Compound	Symmetry	Theory	Remark	Formation energy [eV per atom]
Rb2SBr4	I4/mmm	LDA	-	-1.34
Zr3Pt4P4	I-42m	PBEsol	-	-0.81
MgAg2SiS4	I-4	r²SCAN+rVV10	-	-0.83
RbAlBr3Cl3	P1	MACE-MPA-0 (machine-learned potential)	-	-1.35
PbSb2O6-type SrSb2O6	P-31m	WC	-	-1.97
Sr2Ag2S2Se	C2/m	r²SCAN+D3(BJ)	doubtful: it includes the strain energy of another functional's geometry	-1.44
LaCuAu2	I4/mmm	mBEEF	-	-0.51
KLi5H4At2	C222	PBEsol	-	-0.57
Li4BaBi2	R-3m	PET-OMAD-S (machine-learned potential)	-	-0.71
Be2SnGeBi2As2	C2	PBEsol	-	0.09
Mg2Zn2STe2Se	Pm	HSE06	-	-0.96
Mg2CdZn2Te5	I-4m2	r2SCAN	-	-0.75